Calculated properties

Formula; Space group; Method; Strongest infrared line [cm-1]; Strongest infrared line's intensity [km/mol]; Total infrared intensity [km/mol]; Highest polar longitudinal frequency [cm-1]
Ba3MgSi2O8; P-3, No. 147; r2SCAN; 862; 1759; 9145; 1044
Ag2Ga2TeS3; C2, No. 5; r2SCAN; 304; 455; 2142; 371
Ca4ZnO5; I4, No. 79; r2SCAN; 272; 1827; 6903; 580
Y2S3; Pnma; r2SCAN; 216; 703; 2844; 342
AgRhSnS4; Imma, No. 74; r2SCAN; 169; 172; 1070; 381
BaCu2(PO4)2; P-1, No. 2; r²SCAN and HSE06; 1024; 1161; 7621; 1181
Zr2MoO6; P-1, No. 2; r²SCAN+U and HSE06; 386; 2477; 11970; 781
Rb2HfF6; P-3m1, No. 164; r2SCAN; 478; 816; 1814; 546
SrZrGe2O7; C2; r2SCAN; 720; 1714; 9432; 884
C5H5Cs; Pnma, No. 62; r²SCAN+rVV10 and r²SCAN; 668; 416; 924; 3215
PtS; P42/m, No. 84; r2SCAN; 381; 27.5; 82.9; 401
Nd2As4O9; P-1, No. 2; r2SCAN; 615; 1420; 10545; 846
Rb2KInF6; P21/c; r2SCAN; 444; 233; 1572; 489
KH4F5; I41/a, No. 88; r2SCAN; 3036; 6247; 10424; 3160
Gd4Ga2O9; P21/c, No. 14; r²SCAN and HSE06; 298; 1026; 10947; 794
CaAl4O7; C2/c; r2SCAN; 703; 1012; 8039; 1021
alpha-MnS; -; r²SCAN and HSE06; 177; 1000; 1000; 318
SmSbO4; P21/c, No. 14; r2SCAN; 353; 718; 4871; 784
wurtzite LaN; P63mc; r2SCAN; 347; 1958; 2915; 539
Y2Ge2O7; C2/m, No. 12; r2SCAN; 719; 1628; 8244; 1006
MgV4O8; C2, No. 5; r²SCAN+U and HSE06; 440; 2333; 11474; 755
Tl3Co(NO2)6; Fm-3, No. 202; r²SCAN+U; 1394; 5837; 10723; 1431
Ca3SbP; Pmmn, No. 59; r²SCAN+rVV10 and r²SCAN; 226; 660; 2363; 317
LuMoO4Br; P-1, No. 2; r2SCAN; 722; 1434; 5601; 981
Li2VO(SO4)2; I4cm, No. 108; r²SCAN+U and HSE06; 961; 3497; 9423; 1346
Ca3NiMnO6; R-3c, No. 167; r²SCAN+U and HSE06; 281; 1535; 8578; 690
Al2Si2O5(OH)4; P1; r²SCAN+rVV10 and r²SCAN; 3814; 1224; 11464; 3838
Ta(NH3)3F5; P21/c, No. 14; r²SCAN+rVV10 and r²SCAN; 3492; 603; 6075; 3534
Rb2LaNb2O7Cl; P4/mmm, No. 123; r2SCAN; 612; 4438; 14296; 928
Sr6AlMo3O14; C2, No. 5; r²SCAN+U and HSE06; 628; 4150; 27246; 780
Mg3MoN4; Pmn21, No. 31; r2SCAN; 694; 2059; 8199; 882
Bi4MgO8; P-1, No. 2; r2SCAN; 387; 1535; 13584; 600